C15H9F5N2O3 in P-1
functional: r2SCAN+rVV10
NN H–N separation: 1.02 Å
NN C–H separation: 1.08 Å
NN O–N separation: 1.22 Å
NN C–O separation: 1.23 Å
NN C–F separation: 1.32 Å
shortest C–C bond length: 1.38 Å

C21H10BrClMnNO4 in P-1
functional: r2SCAN+rVV10
NN H–C separation: 1.08 Å
NN C–O separation: 1.15 Å
NN N–C separation: 1.30 Å
shortest C–C bond length: 1.38 Å
NN C–Cl separation: 1.73 Å
NN Mn–C separation: 1.78 Å

K3Lu(PO4)2 in P2_1/m
functional: r2SCAN meta-GGA
NN P–O separation: 1.53 Å
NN Lu–O separation: 2.20 Å
NN K–O separation: 2.58 Å

ScW5Mo6 in Immm
functional: r2SCAN meta-GGA
NN W–Mo separation: 2.70 Å
NN Sc–Mo separation: 2.77 Å

Na3Sr2EuBiSb2 in Amm2
functional: r2SCAN+rVV10
NN Na–Bi separation: 3.14 Å
NN Na–Sb separation: 3.15 Å
NN Eu–Bi separation: 3.42 Å
NN Sr–Sb separation: 3.46 Å

MnGaTaO6 in P4_2nm
functional: r2SCAN+U
NN Mn–O separation: 1.90 Å
NN Ga–O separation: 1.95 Å
NN Ta–O separation: 1.97 Å

CsWBr6 in C2/c
functional: r2SCAN+U+rVV10
NN W–Br separation: 2.49 Å
NN Cs–Br separation: 3.70 Å

BaAg3Al5 in Cmcm
functional: r2SCAN meta-GGA
NN Ag–Al separation: 2.57 Å
NN Ba–Ag separation: 3.55 Å

BaSnF6 in Cmme
functional: r2SCAN meta-GGA
NN Sn–F separation: 1.99 Å
NN Ba–F separation: 2.58 Å

HfGeAs in P4/nmm
functional: r2SCAN meta-GGA
shortest Ge–Ge bond length: 2.59 Å
NN Hf–As separation: 2.75 Å

Ba6ZnIn3 in P2_1/m
functional: r2SCAN meta-GGA
shortest In–In bond length: 3.36 Å
NN Ba–Zn separation: 3.39 Å
NN Ba–In separation: 3.46 Å

Ti3NiGa2N in Fd-3m
functional: r2SCAN meta-GGA
NN Ti–N separation: 2.11 Å
NN Ni–Ga separation: 2.44 Å

Cs2Tl3Br5 in C2/m
functional: r2SCAN+rVV10
NN Tl–Br separation: 3.20 Å
NN Cs–Br separation: 3.62 Å

HgC4N2H4Br2 in C2/m
functional: r2SCAN+rVV10
NN C–H separation: 1.08 Å
NN C–N separation: 1.33 Å
NN Hg–N separation: 2.46 Å
NN Hg–Br separation: 2.76 Å

NaTi2SbO6 in P4mm
functional: r2SCAN meta-GGA
NN Ti–O separation: 1.70 Å
NN Sb–O separation: 2.13 Å
NN Na–O separation: 2.45 Å

Na3Cr(BO3)(PO4) in P2_1/m
functional: r2SCAN+U
NN B–O separation: 1.33 Å
NN P–O separation: 1.53 Å
NN Cr–O separation: 1.95 Å
NN Na–O separation: 2.23 Å

Ta2Nb2Pd in I4/mmm
functional: r2SCAN meta-GGA
NN Ta–Pd separation: 2.82 Å
shortest Nb–Nb bond length: 2.83 Å

KH5 in Imm2
functional: r2SCAN meta-GGA
shortest H–H bond length: 0.75 Å
NN K–H separation: 2.68 Å

CaNi2Sn in P6_3/mmc
functional: r2SCAN meta-GGA
NN Ni–Sn separation: 2.52 Å
NN Ca–Ni separation: 2.80 Å

IrCuSn2 in P-3m1
functional: r2SCAN meta-GGA
NN Ir–Cu separation: 2.62 Å
NN Ir–Sn separation: 2.69 Å

CuNBr in P2_1/c
functional: r2SCAN+rVV10
shortest N–N bond length: 1.09 Å
NN Cu–Br separation: 2.38 Å

Pb3PoO4Br2 in Amm2
functional: r2SCAN meta-GGA
NN Po–O separation: 2.12 Å
NN Pb–O separation: 2.41 Å
NN Pb–Br separation: 3.35 Å

cubic Laves phase GdNi2
functional: r2SCAN meta-GGA
shortest Ni–Ni bond length: 2.53 Å
NN Gd–Ni separation: 2.96 Å

LaBi3Mn8O20 in Pm
functional: r2SCAN+U
NN Mn–O separation: 1.86 Å
NN Bi–O separation: 2.26 Å
NN La–O separation: 2.42 Å

Chevrel phase NpMo6Se8 in R-3
functional: r2SCAN meta-GGA
NN Mo–Se separation: 2.52 Å
NN Np–Se separation: 2.88 Å

BiIn2AlSe6 in C2/c
functional: r2SCAN+rVV10
NN Al–Se separation: 2.40 Å
NN In–Se separation: 2.56 Å
NN Bi–Se separation: 2.89 Å

Ni2RhGe in P4/mmm
functional: r2SCAN meta-GGA
shortest Ni–Ni bond length: 2.55 Å
NN Rh–Ge separation: 2.55 Å

La4Zn3Sb8 in I-42m
functional: r2SCAN+rVV10
NN Zn–Sb separation: 2.72 Å
shortest Sb–Sb bond length: 3.12 Å
NN La–Sb separation: 3.33 Å

Y3Sc3CoIn2 in P-62m
functional: r2SCAN meta-GGA
NN Sc–Co separation: 2.66 Å
NN Y–In separation: 3.17 Å

AmMo(PO4)2 in C2/m
functional: r2SCAN+U
NN P–O separation: 1.50 Å
NN Mo–O separation: 2.07 Å
NN Am–O separation: 2.42 Å

FeV2Se4 in C2/m
functional: r2SCAN meta-GGA
NN V–Se separation: 2.48 Å
NN Fe–Se separation: 2.56 Å

YCuGa6 in P4/mmm
functional: r2SCAN meta-GGA
shortest Ga–Ga bond length: 2.37 Å
NN Cu–Ga separation: 2.52 Å
NN Y–Ga separation: 3.29 Å